DFT results

V_O + H near the Al2O3/In0.5Ga0.5As(110) interface (interface 1: top In0.5Ga0.5As(110) face/a-Al2O3, site 0.3 Å into the Al2O3) was studied in HISS (remark: one site in one model; shallow levels aren't counted; the passivant doesn't stay bonded at the defect; includes a wider rearrangement of the stack; its depth differs with its charge), where its sole stable charge state within the In0.5Ga0.5As band gap equals 1 e.